{"compound": "RuAl2", "space_group": "I4/mmm", "system": "Mn substituting for Al, 1 in 32", "method": "r2SCAN meta-GGA", "net spin moment of the cell [μB]": 4.003, "largest spin moment on one atom [μB]": 3.862}
{"compound": "HfZrCSi", "space_group": "P4/mmm", "system": "(110) surface, 7.5 Å film", "method": "MS-B86bl", "computed band gap [eV]": 0.00}
{"compound": "strontium lanthanum silicide SrLaSi3", "space_group": "No. 63", "system": "neutral silicon vacancy defect (site 2 of 3), supercell of 30 atoms", "method": "HSE06 hybrid DFT", "density of states within about 0.4 eV of the Fermi level [states/eV per atom]": 0.376}
{"compound": "barium magnesium lanthanum selenide Ba3MgLa3Se8", "space_group": "No. 166", "system": "neutral selenium vacancy defect (6-fold site), 30-atom cell, chemical potentials of the pure elements", "method": "SevenNet-0 (machine-learned potential)", "formation energy [eV]": 4.42}
{"compound": "Y8BiTe4Se3", "space_group": "No. 166", "system": "phosphorus at the selenium position, 1 out of 6", "method": "r2SCAN meta-GGA", "substitution energy [eV]": -0.30}
{"compound": "Mg2PbMnO6", "space_group": "R3", "system": "Sb substituting for Mg (site 1 of 2), 1 in 8", "method": "DFT (PBEsol)", "remark": "doubtful", "substitution energy [eV]": 2.07}
{"compound": "lead tin telluride PbSnTe2", "system": "(11-20) slab, approximately 9 Å thick, {110} in cubic notation, with sulfur replacing the outermost tellurium", "method": "N12", "electron affinity [eV]": 3.32}
{"compound": "intermetallic CsRbMgSn", "space_group": "No. 38", "method": "r2SCAN meta-GGA", "computed widest gap near the Fermi level [eV]": 0.407, "computed gap between filled and empty levels [eV]": 0.407}
{"compound": "copper indium selenide Cu3InSe4", "space_group": "No. 121", "method": "r2SCAN meta-GGA", "lattice constant a [Å]": 5.638, "lattice constant c [Å]": 11.20, "density [g/cm³]": 5.798, "mean distance to the nearest neighbour [Å]": 2.409, "shortest distance between two atoms [Å]": 2.379}
{"compound": "Ag13In2", "space_group": "P-1", "system": "(100) surface, 9.9 Å film", "method": "DFT (PBEsol)", "surface energy [J/m2]": 1.12}
{"compound": "titanium molybdenum niobium selenide TiMo2NbSe8", "space_group": "No. 25", "method": "r2SCAN+rVV10", "density of states within about 0.4 eV of the Fermi level [states/eV per atom]": 0.547}
{"compound": "rubidium indium bismuth iodide Rb2InBiI6", "space_group": "No. 225", "method": "r2SCAN meta-GGA", "volume [Å³/atom]": 49.3}
{"compound": "RbNaTlBi", "space_group": "R3m", "method": "MACE-MPA-0 (machine-learned potential)", "remark": "without LO-TO splitting", "highest zone-center phonon frequency [cm-1]": 164}
{"compound": "ordered Sc0.5In0.25Al0.25N", "space_group": "No. 123", "system": "neutral scandium-on-aluminum antisite, 32-atom cell, chemical potentials of the pure elements", "method": "r2SCAN meta-GGA", "formation energy [eV]": -2.23}
{"compound": "RbLiWO4", "space_group": "I-4", "method": "MACE-MPA-0 (machine-learned potential)", "bulk modulus [GPa]": 31}
{"compound": "intermetallic RhCo4", "space_group": "No. 166", "method": "DFT (PBEsol)", "transverse speed of sound in a polycrystal [km/s]": 3.434, "elastic Debye temperature [K]": 508.7}
{"compound": "intermetallic WMo2Co2", "space_group": "No. 107", "method": "EAM (force field)", "elastic constant C44 [GPa]": 98.18, "Poisson's ratio (Hill average)": 0.312, "longitudinal speed of sound in a polycrystal [km/s]": 5.344, "transverse speed of sound in a polycrystal [km/s]": 2.792, "elastic Debye temperature [K]": 384.0}
{"compound": "calcium titanium fluoride CaTiF6", "space_group": "No. 12", "system": "lutetium at the calcium position, 1 out of 4", "method": "DD-r2SCANH", "remark": "doubtful: the k-mesh, or the interpolation on it, may be too coarse", "computed widest gap near the Fermi level [eV]": 6.927, "computed gap between filled and empty levels [eV]": 0.000}
{"compound": "Cu3Ge", "space_group": "P63/mmc", "system": "neutral Ge vacancy, 24-atom cell", "method": "DFT (PBEsol)", "density of states within about 0.4 eV of the Fermi level [states/eV per atom]": 0.276}
{"compound": "francium magnesium sulfide Fr2MgS2", "space_group": "No. 72", "system": "tellurium at the sulfur position, 1 out of 12", "method": "DD-r2SCANH", "computed widest gap near the Fermi level [eV]": 4.082, "computed gap between filled and empty levels [eV]": 4.082}
{"compound": "MgZn4O5", "space_group": "Immm", "system": "(010) surface, 8.5 Å film", "method": "DFT (PBEsol)", "ionization energy [eV]": 5.06}
{"compound": "CsPdO6I", "space_group": "No. 149", "method": "mTASK", "remark": "doubtful", "mean electron effective mass [m_e]": 2.10}
{"compound": "fcc Au", "method": "HSE06 hybrid DFT", "density of states within about 0.4 eV of the Fermi level [states/eV per atom]": 0.234}
{"compound": "CdAt3", "space_group": "No. 5", "system": "neutral astatine vacancy defect (site 2 of 4), supercell of 32 atoms", "method": "r2SCAN meta-GGA", "mean outward shift of the defect site's first shell of neighbours [Å]": -0.368, "largest shift of a host atom [Å]": 0.554}